Simulation summary

* ZrTaIr2SnSb in P-4m2, (113) surface: DFT-PBEsol surface energy σ 2.14 J/m2
* Mg2CaN2 in #164, face: (0 0 1): DFT-r2SCAN proportion of the equilibrium crystal habit covered by {0001} faces 22 %
* (0 1 -2)-oriented N4H16KMgZn6In2F21 surface in #1: DFT-r2SCAN surface energy σ 0.46 J/m2
* InGeAsO6 in #102: r²SCAN+rVV10 interband spacing to the next-higher band at the electron band edge 2.30 eV, minimum splitting between the top two valence bands near the VBM 0.31 eV, effective hole mass m_h* along the direction of smallest mass 1.58 m₀, largest principal effective mass of holes 2.22 m₀, depth of the highest opposite-spin valence state below the valence band maximum 0.00 eV, separation ΔE between the top valence band and the next lower band at the hole band edge 0.64 eV
* Nb3Ag2AsS6 in #38: DFT-r2SCAN calculated band-gap energy 0.00 eV
* TlMg3In5Te12 in I-4, interstitial Ag: r²SCAN+rVV10 (remark: may include the filling of a band) E_bind (single Ag interstitial) -0.24 eV
* Sn7Ge15IrO48As in #1: DFT-r2SCAN incompressibility 77 GPa
* RuAlO4 in #65: DFT-r2SCAN largest atom-resolved magnetic moment 1.31 Bohr magnetons, μ_0M_s 0.00 T, magnetic energy difference ΔE = E_other − E_FM (lowest-energy other order) -32 meV per magnetic atom
* Ti2Al6Mg6SrO20 in #148: r²SCAN+U mean atomic volume 9.8 Å³ per atom
* Mg20BeSe20S in P1: HSEsol calculated band-gap energy 3.60 eV
* PbSn(BO3)2 in R-3: DFT-r2SCAN formation energy per atom -2.15 eV atom⁻¹
* Ga2InSe3 in #162: vdW-DF3-opt2 formation energy per atom -0.51 eV atom⁻¹
* La3BiS2 in P-3m1: r²SCAN+rVV10 calculated band-gap energy 0.00 eV
* SnPdTl2Se4 in #140: DFT-r2SCAN incompressibility 28 GPa
* NbPd2Pt in I4/mmm: DFT-r2SCAN rigidity modulus 93 GPa, modulus of elasticity 247 GPa
* CsSr4N8 in Fmmm: r²SCAN+rVV10 calculated band-gap energy 0.00 eV